At the r2SCAN meta-GGA level, the 155Gd nuclear gamma resonance (NGR) spectrum of Gd₆Al₂SiS₁₄ (P3, trigonal) shows a site-averaged isomer shift δIS (rel. to SmPd₃ source) of 0.59 mm/s.